{"compound": "Bi2Te3", "space_group": "R-3m", "system": "sheet, 1 layer", "method": "PBE", "electron affinity [eV]": 4.31, "measured": "Bi2Te3 (R-3m): electron affinity = 5.2 eV"}